According to HSE06 ΔSCF on r²SCAN+rVV10 geometries, a surface Hf atom (bonded to 3 O and 3 F, and to O of the adsorbate; 2.7 Å below the adsorbate-free surface's top heavy atom) beside intact adsorbed CO2 on amorphous HfO2 with a surface fluorine density of 6.7 nm⁻² (adsorbate coverage of 0.84 per nm²) (remark: its lab check passed, but had no case like this; one small patch, and a learned potential made the glass; the surface is metastable, as it has a lower form; a bond of the surface opens; less sure for a transition metal in a compound) has a XPS chemical shift of Hf 4f7/2 from the substrate component of 0.90 eV.
According to r²SCAN+rVV10, a free-standing (201) film of 12 cation layers cut from antipolar orthorhombic (Pbca) ZrO2 (indexed on a 10.1 × 5.3 × 5.1 Å cell, bare) (remark: not checked against measurements) has a surface stress along the 5.26 Å cell edge (tensile positive) of -0.86 N/m, a diagonal component of the surface stress tensor perpendicular to the 5.26 Å lattice vector (tension taken as positive) of 7.07 N/m and an absolute in-plane shear surface stress parallel to the 5.26 Å cell edge of 0.00 N/m.
According to HSE06, a Sn atom occupying a Si lattice site adjacent to a Ge atom occupying a Si lattice site (Sn_Si–Ge_Si) in alpha-quartz SiO2 (net spin moment: 0 μB for charge 0, 1 μB for charge -1) (remark: the same atoms are lower as another defect; one vibration describes it poorly; such values missed their lab check) has a HR factor, q = 0, starting at the q = -1 geometry of 83, an effective phonon energy ħΩ in charge state 0, along the 0/-1 configuration coordinate of 21 meV, a HR factor, q = -1, starting at the q = 0 geometry of 47, an effective phonon energy ħΩ in charge state -1, along the 0/-1 configuration coordinate of 26 meV and a PL FWHM (0 K, hole capture, initial charge -1) of 0.64 eV.
At the optB88-vdW//rev-vdW-DF2 level, the reaction MoH2Cp2* + H* → MoHCp2* + H2* on Mo/Si-terminated tetragonal MoSi2(110) (remark: the same calculation in rev-vdW-DF2 missed its lab check) shows an E_act vs. separately adsorbed reactants of 0.41 eV.
At the rev-vdW-DF2 level, an ordered monolayer of the alcohol C10H5F17O (R-OH → RO* + ½ H2, R = 1H,1H,2H,2H-perfluorodecyl) on bare Cu(111) (3.64 molecules per nm², 2 per cell) shows a n(gauche) for the tail bonds of 0 per cell, an average number of molecule–surface bonds of 3 per molecule and an average O(molecule)–Cu(surface) bond distance of 2.03 Å.
According to RPBE-D3//r²SCAN+rVV10, TaCl5 on the (111) face of fluorinated bixbyite In2O3 with 3.4 bridging F/nm² (molecular adsorption, coverage 0.56 nm⁻²) (remark: not checked against measurements; a bond of the surface opens) has an adsorption energy, defined as E(adsorbate/surface) − E(surface) − E(free adsorbate) of -1.43 eV.
At the rev-vdW-DF2 level, the decomposition of N2O* to N2* + O* on the (0001) surface of ruthenium precovered with ethylbenzene at 1.3 molecules per square nanometer (1.59 nm² cell, PhEt: ethylbenzene) (remark: not checked against measurements) shows a surface reaction energy ΔE, each adsorbate in its own cell of -2.63 eV.
According to r²SCAN, one Cl atom captured by the N monovacancy in NbN (space group #187) (Cl with 6 Nb and 8 N neighbors) has a minimum Cl-Nb distance of 2.36 Å, a minimum Cl-N distance of 2.92 Å and a Cl offset from the closest perfect-lattice N position (a vacancy) of 0.00 Å.
At the HISS level, Cl interstitial in amorphous In-Ga-Zn-O (In:Ga:Zn = 3:2:1) (where the charge -1 state is a chloride ion with Cl bound to one In at 2.60 Å and another at 2.85 Å, Fermi energy at the conduction band edge, relative to half a Cl2 molecule) (remark: a learned potential made the glass; not checked against measurements; one site in one model; includes a lasting rearrangement of the glass) shows an energy of formation for charge state -1 of -1.04 eV.
According to r²SCAN on PBEsol geometries, randomly distributed Cl_Si substitutional defects in ZrSi2 (space group #63) (concentration 9% on the silicon sublattice, 5.9 per 100 sites overall) has a Fermi-level DOS per atom of 0.30 states/(eV atom).
At the harmonic transition-state theory on optB88-vdW//rev-vdW-DF2 level, bond cleavage in SiI2OCH3* to yield CH3O* and SiI2* on the Si-terminated HfSi(210) slab (bulk cell with b < c < a) (remark: the same calculation in rev-vdW-DF2 missed its lab check on barriers) shows a log10 of the rate constant of the forward reaction in s⁻¹ at 200 °C of 6.7, a log10 of the rate constant of the forward reaction in s⁻¹ at 300 °C of 7.8, a log10 of the rate constant of the forward reaction in s⁻¹ at 400 °C of 8.6 and a log₁₀(k_−1/s⁻¹), reverse step, per site with θ = 1 for each reacting adsorbate, T = 300 °C of 5.4.
At the ωB97M-V/C-PCM//B3LYP-D4 level, HBr-mediated Al–P bond scission in the AlP model cluster AlCl2(H2O)-PH2 in water (with 3 extra waters treated explicitly, 1 mol L⁻¹ preassembled etchant, metal first coordinates the incoming group) (remark: this method missed its lab check; the change with temperature is unreliable; the metal has fewer neighbors than in many solids, so may react far more easily than its film; the metal may hold too few waters; ωB97M-V's barriers on metals are below measured ones) shows a per-bond log10 TST rate (rate in s⁻¹) for 1 M preassociated etchant at T = 80 °C of 5.9.
At the PBEsol ΔSCF on r²SCAN geometries level, a Hf atom occupying an Al lattice site adjacent to a B atom occupying an Al lattice site (Hf_Al–B_Al) in 2H-AlN (charge +1, atom: N with 1 B at 1.69 Å, 2 Al at 1.94 to 1.95 Å and 1 Hf at 2.05 Å, 1.7 Å from the defect) (remark: such values missed their lab check) shows a ΔBE(N 1s) vs. defect-free bulk of 0.73 eV.
According to r²SCAN+rVV10, Pt(MeCp)Me3 adsorbed on fluorinated rutile SnO2(110), with 4.7 terminal F and 4.7 bridging F per nm² (molecular adsorption, coverage 0.78 nm⁻²) (remark: the gap nearly closes, so it's sensitive to the cell and method) has a q_ads (Bader, net) of 0.77 e, a vacuum energy level shift on adsorption of -3.00 eV and a magnitude of the net Hirshfeld spin moment on the adsorbate of 0.76 μ_B.
According to r²SCAN, RuSi (space group #221) (stretched along [111] with all other stress components relaxed to a constant 4 GPa hydrostatic pressure, stress and strain in excess of their hydrostatic values) (remark: past the first instability in r2SCAN) has a lateral strain in the [1-10] direction at 10% elongation of -2.9 %, a lateral strain in the [1-10] direction at 12.5% elongation of -3.5 %, a lateral strain in the [1-10] direction at 15% elongation of -4.0 %, a lateral strain in the [1-10] direction at 17.5% elongation of -4.6 %, a lateral strain in the [1-10] direction at 20% elongation of -5.2 % and a lateral strain in the [1-10] direction at 22.5% elongation of -5.7 %.
According to harmonic transition-state theory on r²SCAN+rVV10//rev-vdW-DF2, the NH2* + O* → NH* + OH* step on the (100) surface of Rh (remark: the same calculation in rev-vdW-DF2 missed its lab check on barriers; the barrier may be too low, as DFT didn't follow the whole path) has a log10 of the forward rate coefficient in s⁻¹ per surface site at 200 °C, for unit coverages of the reactants of 7.0, a log10 of the forward rate coefficient in s⁻¹ per surface site at 300 °C, for unit coverages of the reactants of 7.9, a log10 of the forward rate coefficient in s⁻¹ per surface site at 400 °C, for unit coverages of the reactants of 8.5 and a log₁₀(k_−1/s⁻¹), reverse step, per site with θ = 1 for each reacting adsorbate, T = 300 °C of 5.9.
According to r²SCAN+rVV10, the reaction Si-H + NH3 → Si-NH2 + H2 of one molecule with one Si-H bond in amorphous Si:H at 10 at.% H concentration (cell composition H12Si108) (avg. over 3 typical bond sites) (remark: barely checked against measurements; a learned potential made the glass; probably about 0.2 eV too low, to judge by coupled cluster on molecules; counts from a state in which the molecule or bond has already parted; at some sites the molecule is no longer intact at the start; at some sites it includes the molecule's move from another atom, where it may react more easily) has an activation energy relative to the molecule's lowest-energy state next to the bond of 0.81 eV.
According to RPBE, Ag interfacial diffusion along the coincidence boundary between Cu(111) and 3C-SiC(111) terminated by Si (surface cell ratio 13:9, misorientation 13.9°, ε1 = -1.4% and ε2 = -1.4% in SiC) (remark: the same calculation in r2SCAN missed its lab check; an idealized interface) has a ΔE_seg (reference: most stable solute site in bulk Cu, negative = segregation favored) of -0.12 eV.
According to DD-PBE0, an O vacancy holding one H in amorphous Sn-Zn oxide (Sn:Zn = 1:1) (mean across sites) (remark: a learned potential made the glass; not checked against measurements; only 4 of 12 sites gave a value) has a lowest saddle-point energy relative to the initial site for one H hop between metals, q = +1 of 1.17 eV.
At the r²SCAN+rVV10//rev-vdW-DF2 level, Cl loss from adsorbed AlCl3 to give AlCl2* and Cl* on the Al/Ir termination of IrAl(110) after preadsorption of 2.9 PF3/nm² (slab cell with a surface area of 1.02 nm²) (remark: the same calculation in rev-vdW-DF2 missed its lab check on clean surfaces' barriers; the clean surface's value is doubtful) shows a ΔΔE_TS (covered − clean, each vs. gas phase) of 0.10 eV.
At the binary-encounter-Bethe (BEB) theory on G0W0 levels//ωB97X-D3(BJ) level, gaseous Zr(iPr)(OMe)3 (name: isopropyltrimethoxozirconium) (remark: not checked against measurements) shows a peak total electron-impact ionisation cross-section of 29.4 Å² and an electron energy at the ionization cross section maximum of 76 eV.
According to ωB97M-V/SMD//B3LYP-D4, the Si–Cl bond-breaking reaction of Si(SiH3)3–Cl, a cluster model for Si following halogen-based etching, with OH⁻(aq) (explicit solvation by 2 extra waters, 1 molar etchant, direct channel, not via an adduct) (remark: this method missed its lab check; rough, as its top isn't a saddle) has a gas-phase electronic contribution to ΔG‡ at 25 °C of -81.3 kJ mol⁻¹, a continuum solvation contribution to the Gibbs energy of activation at 25 °C of 59.3 kJ mol⁻¹, a ΔZPE‡ at 25 °C of 5.5 kJ mol⁻¹, a thermal enthalpy contribution to the Gibbs free energy of activation at 25 °C of 0.9 kJ mol⁻¹ and a -TΔS term in the Gibbs free energy barrier at 25 °C of 48.4 kJ mol⁻¹.
At the harmonic transition-state theory on RPBE//rev-vdW-DF2 level, surface dissociation of adsorbed H2 to 2 adsorbed H atoms on the aluminum-terminated (10-11) facet of Ni2Al3 shows a log10 of the rate constant of the forward reaction in s⁻¹ at 200 °C of 7.3, a log10 of the rate constant of the forward reaction in s⁻¹ at 300 °C of 7.7, a log10 of the rate constant of the forward reaction in s⁻¹ at 400 °C of 8.0, a log₁₀(k_−1/s⁻¹), reverse step, per site with θ = 1 for each reacting adsorbate, T = 300 °C of 4.2 and a log10 of the probability of reaction per surface impingement from the gas at 300 °C of -4.2.
At the r²SCAN level, an O vacancy near the interface of orthorhombic HfO2(100) on amorphous SiO2 (0.6 Å into the amorphous SiO2 from interface 1, at a site bonded to 1 Hf + 1 Si, Fermi level at the VBM of orthorhombic HfO2, against O2 molecules) (remark: one site in one model; not checked against measurements) shows a formation energy for a defect charge of +2 of -0.01 eV, a formation energy for a defect charge of +1 of 3.27 eV, a formation energy for a defect charge of 0 of 5.32 eV and a formation energy for a defect charge of -1 of 10.11 eV.